Simulation summary

| compound | symmetry | theory | result | measured |
|---|---|---|---|---|
| Mg2RhB2 | Immm | r2SCAN | mass per unit volume 4.81 g/cm³; energy above the convex hull of competing phases 108 meV atom⁻¹; E_coh 4.50 eV atom⁻¹; N(EF) 0.36 per eV per atom | - |
| KCuZnTe2 | I-4m2 | r2SCAN | mass per unit volume 5.15 g/cm³; energy above the convex hull of competing phases 36 meV atom⁻¹; E_coh 2.78 eV atom⁻¹ | KCuZnTe2 (tetragonal, I4/mmm): density 5.172 g/cm³ (X-ray density) |
| Mn2Cl5 | C2/c | r2SCAN+U+rVV10 | mass per unit volume 3.07 g/cm³; energy above the convex hull of competing phases 51 meV atom⁻¹; N(EF) 0.41 per eV per atom | - |
| Li3Mn4Ni4Ge4 | I-42m | r2SCAN | mass per unit volume 6.67 g/cm³; E_coh 3.80 eV atom⁻¹; N(EF) 0.25 per eV per atom | - |
| diiron trioxide (Fe2O3) | P-31c | r2SCAN | mass per unit volume 5.05 g/cm³; energy above the convex hull of competing phases 108 meV atom⁻¹; E_coh 5.15 eV atom⁻¹ | Fe2O3 (R-3c): density 5.12 g/cm³ (given as specific gravity), cohesive energy 2403.8 kJ/mol (atomization enthalpy from thermochemical formation enthalpies) |
| ZrYI6 | P-62m | r2SCAN+rVV10 | mass per unit volume 4.79 g/cm³; energy above the convex hull of competing phases 15 meV atom⁻¹; E_coh 3.73 eV atom⁻¹ | - |
| nickel disulphide (NiS2) | Pbca | r2SCAN+rVV10 | mass per unit volume 4.22 g/cm³; energy above the convex hull of competing phases 98 meV atom⁻¹; E_coh 4.05 eV atom⁻¹; N(EF) 0.11 per eV per atom | NiS2 (Pa-3): density 4.39 g/cm³ |
| Re2MgSr4O12 | R-3m | r2SCAN | mass per unit volume 6.58 g/cm³; E_coh 5.72 eV atom⁻¹ | - |